1. ZrAl (P4/mmm): anisotropic Eliashberg theory in PBEsol anisotropic Eliashberg T_c 2.1 K
2. CaBeGe (P6̄m2): anisotropic Eliashberg theory in PBEsol anisotropic Eliashberg T_c 1.0 K
3. L10 PtCd: anisotropic Eliashberg theory in PBEsol anisotropic Eliashberg T_c 0.0 K
4. Cr₃Si (Pm3̄n): anisotropic Eliashberg theory in PBEsol anisotropic Eliashberg T_c 0.2 K